Simulation summary

Task: estimate the PBEsol result for ZnInAsTe in #160 (remark: doubtful: the gap is so narrow that the bands may be inverted).
Answer: hole effective mass m_h* harmonically averaged over directions 0.267 m0

Task: estimate the r²SCAN result for a neutral barium-on-rhodium antisite (5-fold site) in BaRh6Ge4 in #187 (33 atoms/cell).
Answer: mean density of states in a window of roughly ±0.4 eV centred on E_F 0.418 states/eV per atom

Task: estimate the PBEsol result for the (10-10) Mg3VRh4 surface in #166 (slab thickness = 3.7 Å).
Answer: work function φ 3.95 eV

Q: What does HSE06 give for a (10-10) film of GaF3 (about 7 Å thick, with H for the outermost F)?
A: The electron affinity (EA) is 2.80 eV.

Q: What does PBEsol give for TiMnCo2 in #123?
A: The cell volume per atom is 11.9 Å³/atom.

Task: estimate the HSE06 result for a (010) film of Ag5Sn (about 9 Å thick ({110} on the underlying cubic axes), with In for the outermost Ag).
Answer: work function φ 3.84 eV

Q: What does r²SCAN+rVV10 give for the (311) alpha-tin surface in #227 (H-passivated thin film, t = 5.9 Å) (remark: doubtful: it includes the strain energy of another functional's geometry)?
A: The excess energy per unit surface area vs. the bulk and free H2 molecules is 0.670 J/m^2.

Q: What does r²SCAN+rVV10 give for a neutral sulfur-on-selenium antisite in Sc5Se4S in #87 (30 atoms/cell) (remark: doubtful: the average over energy may be far from the value at the Fermi level itself, and can even change the other way)?
A: The mean density of states in a window of roughly ±0.4 eV centred on E_F is 0.490 states/eV per atom.

Task: estimate the r²SCAN result for silicon replacing aluminum (site 4 of 4) in Ga4Al4As7Sb in #8 (1 out of 8).
Answer: lattice constant a 26.41 Å, length of lattice vector b 4.093 Å, c 6.992 Å, average distance from the dopant site to its 4 nearest neighbors 2.429 Å and change in cell volume per atom -0.002 %

Task: estimate the r²SCAN result for the (101) Sr2PdGa10 surface in #139 (slab thickness = 4.3 Å).
Answer: work function φ 3.88 eV

Task: estimate the r²SCAN result for Ir7NiGe4 in #12.
Answer: E_form -0.08 eV atom⁻¹

Task: estimate the HSE06 result for the (001) K2IrO4 surface in #12 (slab thickness = 11.6 Å).
Answer: VBM depth below vacuum 4.13 eV

Q: What does r²SCAN give for C substituting for N (next to 4 Sc and 2 Y) in Y2Sc5AlN8 in C2/m (1 in 16) (remark: doubtful)?
A: The maximum spin magnetic moment on a single atom is 0.541 μB.

Q: What does PBEsol give for the (110) Ru4RhAl5 surface in #123 (slab thickness = 8.4 Å)?
A: The surface energy γ is 2.48 J/m^2.

Task: estimate the r²SCAN result for the (100) Mg6AuGa surface in #139 (slab thickness = 9.8 Å).
Answer: mean distance to the closest neighbouring atom 2.881 Å, film thickness (nucleus to nucleus) 7.885 Å and minimum nearest-neighbour distance 2.767 Å

Q: What does HSE06 give for calcium replacing lanthanum in LaYO3 (lanthanum yttrium oxide) in #74 (1 out of 6)?
A: The calculated largest energy gap near the Fermi level is 3.610 eV, the calculated energy of the lowest unoccupied state relative to the highest occupied state is 1.230 eV, the cell spin magnetic moment is 1 μB and the maximum spin magnetic moment on a single atom is 0.679 μB.

Q: What does PBEsol give for a neutral gallium-on-titanium antisite in Ga2Ti2O7 in #14 (44 atoms/cell) (remark: doubtful: the moment doesn't fit the electron count, so bands are partly filled on this k-mesh)?
A: The cell spin magnetic moment is 0.732 μB and the maximum spin magnetic moment on a single atom is 0.357 μB.

Q: What does PBEsol give for Al3In3Ga2P2As6 in Cm?
A: The E_form is -0.31 eV atom⁻¹.

Q: What does PBEsol give for titanium replacing yttrium in AlB2-type yttrium diboride in #191 (1 out of 8)?
A: The reflectance at 589 nm is 36.14 %, the optical constant n at 589 nm is 2.857, the optical extinction coefficient at a wavelength of 589 nm is 1.738, the optical constant n at 193 nm is 2.254 and the optical extinction coefficient at a wavelength of 193 nm is 1.743.

Q: What does LDA give for Hf3S3Se2Te in #156 (remark: doubtful)?
A: The mean density of states in a window of roughly ±0.4 eV centred on E_F is 0.189 states/eV per atom.

Q: What does PET-OMAD-S (machine-learned potential) give for the (110) surface of SrCa3Zn2 in P4/mmm (10.5 Å film)?
A: The surface energy γ is 0.47 J/m^2.

Q: What does r²SCAN give for the neutral mercury self-interstitial in Cd3HgSe4 in #26 (relative to the pure elements, supercell of 32 atoms)?
A: The formation energy is 1.46 eV.

Q: What does r²SCAN give for NbVW in #74?
A: The lattice constant a is 5.126 Å, the length of lattice vector b is 5.212 Å and the c is 7.297 Å.

Q: What does HSE06 give for the (100) Ti3PdAl2 surface in #65 (slab thickness = 7.6 Å) (remark: doubtful: it includes the strain energy of another functional's geometry)?
A: The surface energy γ is 1.94 J/m^2.

Task: estimate the HSE06 result for gallium replacing mercury in Ag3Hg in #221 (1 out of 8).
Answer: mean density of states in a window of roughly ±0.4 eV centred on E_F 0.225 states/eV per atom

Task: estimate the PET-OMat-S (machine-learned potential) result for a neutral tantalum vacancy defect in Ti3TaWC5 in #160 (relative to the pure elements, supercell of 40 atoms) (remark: doubtful: the cell's symmetry or starting geometry may have kept it from a lower structure).
Answer: formation energy 5.89 eV

Q: What does HSE12 give for the (100) SrIn2I4 surface in #12 (slab thickness = 6.1 Å)?
A: The calculated electronic band gap is 3.39 eV.

Task: estimate the PBEsol result for cadmium replacing magnesium in MgLa2CBi in #123 (1 out of 6).
Answer: substitutional energy 0.37 eV

Task: estimate the r²SCAN+rVV10 result for an atomically thin sheet of CrPO5 in #85 (thickness 1 layer).
Answer: electron affinity (EA) 5.65 eV

Task: estimate the r²SCAN result for CrMoF6 in #148.
Answer: calculated largest energy gap near the Fermi level 1.668 eV and calculated energy of the lowest unoccupied state relative to the highest occupied state 1.668 eV

Task: estimate the r²SCAN+SOC result for the (101) Ta2Ru surface in #123 (slab thickness = 12.1 Å).
Answer: work function φ 4.23 eV

Q: What does HSE06 give for a neutral copper-on-aluminum antisite (9-fold site) in PtCu2Al2 in #156 (relative to the pure elements, supercell of 30 atoms) (remark: doubtful: it includes the strain energy of another functional's geometry)?
A: The formation energy is 1.12 eV.